Computed values

At the DFT-r2SCAN level, ScMgPd2 in Fm-3m shows a wavelength at the reflectance minimum of 400 nm and a minimum reflectance of the dip of 33 %.